PBEsol predicts that tetragonal Cd₃Pt₄Al (space group I4/mmm, tetragonal) has a formation enthalpy of -0.49 eV atom⁻¹.